Computed values

Within hybrid DFT (HSE06), VTaCu6Se8 (space group P-4m2, No. 115) is found to have a high-frequency relative permittivity of 6.34, an optical refractive index of 2.52, a linear birefringence of 0.002, a reflectance R (hν < Eg) of 0.186 and an electronic polarizability of 54.3 Å³ per formula unit.
N-type conduction in InBa2O3Br (space group P4/nmm, No. 129) was studied in HSE06 with spin–orbit coupling, where its Seebeck coefficient (1e+18 cm⁻³ doping, 300 K) equals -365 μV/K, its Seebeck coefficient (1e+19 cm⁻³ doping, 300 K) equals -179 μV/K and its Seebeck coefficient (1e+20 cm⁻³ doping, 300 K) equals -54 μV/K.